DFT results

crystal, symmetry, theory, isotropic aggregate VS [km s⁻¹], elastic-constant Debye temperature TD [K]
Mg3ZnSeTe3, #8, DFT-r2SCAN, 2.016, 215.2
TiSn5In2O2, #139, DFT-PBEsol, 1.125, 135.1